The reaction O-H* + Hf(OtBu)4 → O-Hf(OtBu)3* + tBuOH (Hf(OtBu)4 = tetrakis(tert-butoxo)hafnium) on amorphous Ta2O5 surface with an OH density of 4.7 nm⁻² (1.27 nm² supercell, gas pressure 10 Pa) was studied in transition-state theory on r²SCAN+rVV10 (remark: not checked against measurements; one patch of a glass that a learned potential made; the slab has a lower form), where its activation energy from the local Arrhenius slope for gaseous product desorption at 250 °C equals 0.92 eV, its log10 of the product desorption prefactor in s⁻¹ (250 °C) equals 19.1 and its lg(k_des/s⁻¹) for gaseous product desorption, T = 250 °C equals 10.2.

A Ga atom (bonded to 4 O; 3.77 Å from the defect) at an O vacancy holding one H (charge -1; as H on metal; the missing O was bonded to 1 Ga and 2 Zn; nearest metals Ga at 1.5 Å, Zn at 1.7 Å, Zn at 1.8 Å, Zn at 2.7 Å and Ga at 3.3 Å) in amorphous mixed oxide of indium, gallium and zinc in the atomic proportions 1:3:6 was studied in r2SCAN (remark: not checked against measurements; a learned potential made the glass; metals trap two of the electrons, and in HSE06 such forms are almost never as stable as charge +1; without the cell's charged background, about 0.2 eV higher per unit of positive charge; with the core hole its sign may differ), where its ΔEB(Ga 1s, initial state) with respect to the pristine-film Ga average equals -0.19 eV and its ΔEB(Ga 1s, initial state) with respect to the same site in the defect-free cell equals -0.24 eV.

the combined attack of HF and H3O⁺ on a Sc(OH)2(H2O)-NHSc(OH)2(H2O) cluster representing ScN with Sc–N bond rupture in aqueous medium (extra explicit H2O: 3, etchant: 1 mol/L, preassociated, pathway: metal binds incoming ligand first) was studied in r²SCAN-D4/SMD//B3LYP-D4 (remark: this method missed its lab check; the change with temperature is unreliable; rough, as its top isn't a saddle; the metal has fewer neighbors than in many solids, so may react far more easily than its film; the metal may hold too few waters; ωB97M-V's barriers on metals are below measured ones; forms with a further bridge, which can be much lower, were left out), where its log10 of the Eyring rate constant per bond (s⁻¹) at 80 °C and 1 M preassociated etchant equals 3.5.

Within optB88-vdW//rev-vdW-DF2, Al(N(CH3)2)Cl* on Al/Co-terminated CoAl(110) (remark: the same calculation in rev-vdW-DF2 missed its lab check) is found to have a formation energy relative to Al(s), CH4(g), NH3(g), HCl(g) and H2(g) of -1.84 eV.

An O atom (bonded to 1 In, 1 Ga and 1 Zn; 2.88 Å from the defect) at interstitial H (charge +1; as a hydroxyl; nearest metals Zn at 2.7 Å, Zn at 2.7 Å, Zn at 2.7 Å, Zn at 3.5 Å and In at 3.8 Å) in InGaZnO4 (amorphous, low density, 5.24 g/cm³) was studied in r2SCAN (remark: not checked against measurements; a learned potential made the glass; without the cell's charged background, about 0.2 eV higher per unit of positive charge; with the core hole its sign may differ), where its ΔEB(O 1s, initial state) with respect to the pristine-film O average equals -0.21 eV and its ΔEB(O 1s, initial state) with respect to the same site in the defect-free cell equals 0.06 eV.

amorphous Ga2O3 containing an H_i defect (charge state -1, H forms a hydroxyl on an O with two Ga neighbours (1.89, 2.05 Å), nearest other O 1.76 Å from H) was studied in r2SCAN (remark: a learned potential made the glass; this method's wavenumbers just missed their lab check), where its harmonic O–H stretch wavenumber equals 3293 1/cm, its O-H bond length equals 0.985 Å and its Bader charge on H equals 0.59 e.

Within HSE06 (partly with r²SCAN force constants) + T-matrix and Boltzmann transport, Pb on Al's site in α-Al2O3 (space group R-3c) (charge +1, no free-carrier scattering, 1e20 defects/cm³) (remark: the same calculation in r2SCAN missed its lab check on dopants that give free carriers; the defect's scattering is probably a little low) is found to have an avg. phonon-defect scattering rate (ΔIFC only, f = 2 THz) of 0.30 ns⁻¹, an avg. phonon-defect scattering rate (ΔIFC only, f = 3 THz) of 1.7 ns⁻¹, an avg. phonon-defect scattering rate (ΔIFC only, f = 4 THz) of 6.0 ns⁻¹, an avg. phonon-defect scattering rate (ΔIFC only, f = 6 THz) of 55 ns⁻¹, an avg. phonon-defect scattering rate (ΔIFC only, f = 8 THz) of 110 ns⁻¹ and an avg. phonon-defect scattering rate (ΔIFC only, f = 12 THz) of 140 ns⁻¹.

Within r²SCAN+rVV10, the reaction O-Si(nPr)(OMe)2* + H → O-Si(OMe)2* + C3H8 (ligand's removal by a hydrogen atom; following O-H* + Si(nPr)(OMe)3 → O-Si(nPr)(OMe)2* + MeOH; the grafted Si is bonded to one O of the surface) on α-cristobalite SiO2(101) with 4.9 single silanols per nm² (1.63 nm² cell) is found to have a TS distance between the H and C atoms that become bonded of 1.42 Å, a transition-state interatomic distance of the Si–C bond broken in the reaction of 2.16 Å and a lower limit of the transition-state imaginary frequency of 1187 1/cm.

Within scalar-relativistic CCSD(T), an isolated system of one neutral rhenium atom and one neutral bismuth atom (lowest electronic state found, relative to the separated-atom limit) (remark: not checked against measurements; less sure, as one determinant describes the pair poorly) is found to have an interaction energy ΔE_int at 0.45 Å of 8146.6 eV.

the gas-phase reaction Bi(NEtMe)3 → Bi(NHMe)(NEtMe)2 + C2H4 was studied in CCSD(T)//PBE0-D3(BJ) (remark: not checked against measurements), where its ΔrH(298 K) equals 80.2 kJ mol⁻¹.

Within transition-state theory on ωB97M-V//r²SCAN+rVV10, the reaction Al(CH3)3(g) + H* → Al(CH3)2* + CH4(g) (exchange with a surface group; the molecule's C atom bonds to the surface group's H atom, and the rest of the molecule stays on the surface) at a surface N adatom on GaN (0001) growth surface, 2×2, with N adatoms and H surface coverage (slab model with a 1.05 nm² lateral cell) (remark: not checked against measurements; a lower path may exist) is found to have a log10 of the reaction rate per free site in s⁻¹ from the gas at 1 Torr and 700 °C of 0.1, a log10 of the reaction rate per free site in s⁻¹ from the gas at 1 Torr and 900 °C of 0.2, a log10 of the reaction rate per free site in s⁻¹ from the gas at 1 Torr and 1100 °C of 0.3, a log10 k (s⁻¹) for barrier crossing from the adsorbed state, 700 °C of 7.0, a log10 k (s⁻¹) for barrier crossing from the adsorbed state, 900 °C of 8.0 and a log10 k (s⁻¹) for barrier crossing from the adsorbed state, 1100 °C of 8.7.

Within HSE06 on r²SCAN+rVV10 geometries, a MoSe2/MoSe2/WSe2 trilayer (bottom to top) with AbA BaB AcA stacking (site letters run upward, cations lowercase and anions uppercase, layers constrained to equal in-plane lattice constants) (remark: not checked against measurements) is found to have a VBM at Γ relative to the vacuum level above of -5.445 eV, a fraction of the VBM state localized on layer 1 from the bottom of 10 %, a fraction of the VBM state localized on layer 2 from the bottom of 49 %, a fraction of the VBM state localized on layer 3 from the bottom of 41 %, an energy of the conduction band bottom at 0.56 of the Γ-to-K line with the top-side vacuum level set to zero of -3.844 eV and a proportion of the conduction-band-edge state localised in layer 1 from the bottom of 41 %.

Within r²SCAN+rVV10, one Xe atom in P-doped amorphous SiO2 (PSG) with eight Si atoms for every P atom (simulation cell Si32P4O74) (lowest-energy interstitial site of one cell, centre 3.25 Å from the nearest pristine host atom, shortest contact with the host Xe···O 3.32 Å, static configuration) (remark: the glass is a bond-switching model) is found to have a Xe Bader charge of 0.04 e, a max. glass-atom displacement of 0.07 Å and a glass-network distortion energy ΔE_dist of 0.01 eV.

interstitial H in amorphous In-Ga-Zn oxide (In:Ga:Zn = 5:1:6) (162-atom sample no. 2) was studied in r2SCAN (remark: a learned potential made the glass; not checked against measurements; the RPA puts such levels lower in energy; the trap may ionise in a larger cell), where its energy of the conduction band minimum relative to the (+1/-1) transition level, between each charge state's most favourable site equals -0.69 eV.

Within r²SCAN+rVV10, one He atom in non-crystalline HfAl2O5 (lowest-energy interstitial site of one cell, centre 2.35 Å from the nearest pristine host atom, shortest contact with the host He···O 2.44 Å, static configuration) (remark: a learned potential made the glass) is found to have a He Bader charge of -0.03 e, a max. glass-atom displacement of 0.10 Å and a glass-network distortion energy ΔE_dist of 0.03 eV.

the gas-phase dissociative electron attachment e⁻ + Hf(tBu)Cl3 → HfCl3 + tBu⁻ was studied in PBE0-D3(BJ)//ωB97X-D3(BJ) (remark: not checked against measurements), where its reaction threshold energy from thermochemistry at 0 K equals 3.10 eV.

an unsupported 6-cation-layer HfO2 (100) slab cleaved from the monoclinic P21/c phase (pristine surfaces, ε_biaxial = +1.5%) was studied in HSE06 on r²SCAN+rVV10 geometries (remark: not checked against measurements), where its E_surf (mean of both faces, relative to the equally strained crystal) equals 1.77 J m⁻², its excess energy over the strain-free bulk monoclinic polymorph (P21/c) equals 533.5 meV per cation, its energy of the equally strained parent crystal relative to the unstrained bulk monoclinic (P21/c) phase equals 18.2 meV per cation and its absolute vacuum-level difference between the two surfaces equals 0.00 eV.

Within HSE06, Ag adsorbed on free-standing single-layer h-BN (remark: the conduction band edge is a weakly bound state; such values missed their lab check) is found to have an Ec − ε(+1/0) of 4.69 eV.

O vacancy in the vicinity of the a-InGaZn4O7/a-Al2O3 interface (2.6 Å into the amorphous InGaZn4O7 from interface 2, total charge 0, reaction: the O vacancy + H2 → 2 H on its cations) was studied in HSE06 + transition-state theory with a kT/h prefactor (remark: one path at one site in one model; the start differs between HSE06 and r2SCAN; not checked against measurements), where its log10(k_forward [s⁻¹]), ZPE included, at 125 °C equals 0.3 and its log10(k_forward [s⁻¹]), ZPE included, at 400 °C equals 5.7.

the gas-phase dissociative ionization e⁻ + SnPhCl3 → SnPhCl2 + Cl⁺ + 2 e⁻ was studied in ωB97M-V//ωB97X-D3(BJ) (remark: not checked against measurements), where its reaction threshold energy from thermochemistry at 0 K equals 16.75 eV.

Within r2SCAN, a Zn atom (bonded to 4 O; 3.95 Å from the defect) at an O vacancy holding two H (charge 0; as two H on metals; the missing O was bonded to 1 In, 1 Ga and 2 Zn; nearest metals In at 1.9 Å, Ga at 2.0 Å, Zn at 2.1 Å, Zn at 2.2 Å and Zn at 3.6 Å) in amorphous mixed oxide of indium, gallium and zinc in the atomic proportions 2:1:1 (remark: such values missed their lab check; a learned potential made the glass) is found to have a C_Q(⁶⁷Zn) of 35.4 MHz and an asymmetry parameter η of the electric field gradient tensor of 0.75.

wurtzite-structure Al0.75Sc0.25N with 8.33% of its cation sites occupied by Y (cell and ions relaxed to zero stress, single Al32Sc12Y4N48 SQS cell) was studied in PBEsol, where its longitudinal wave velocity along the c axis at constant electric displacement equals 8.38 km/s.

Within r2SCAN, Ru-doped Σ19 (116)[1-10] symmetric tilt grain boundary in bcc Mo (1 solute atom per 0.61 nm²) (remark: not checked against measurements) is found to have a free-surface segregation energy, ΔE_seg^FS, relative to substitutional solute in bulk Mo, for the lowest-energy site on either fracture surface (negative = segregation favored) of -1.15 eV.

Within LAK on r²SCAN geometries, the nearest metal to an H on metal at interstitial H (charge -1) in amorphous mixed oxide of indium, gallium and zinc in the atomic proportions 3:1:2 (remark: such values missed their lab check; a learned potential made the glass; some sites aren't minima in HSE06; some sites include a lasting rearrangement of the glass; most sites probably have a lower form) is found to have a mean absolute ⁷¹Ga quadrupolar coupling constant C_Q over 4 sites where that atom is Ga of 18.9 MHz, a minimum magnitude of C_Q(⁷¹Ga) over 4 such Ga sites of 7.8 MHz, a maximum absolute ⁷¹Ga quadrupolar coupling constant C_Q among 4 sites where that atom is Ga of 27.8 MHz and a 1σ dispersion of the absolute quadrupole coupling constant C_Q of gallium-71 over 4 sites occupied by gallium of 8.3 MHz.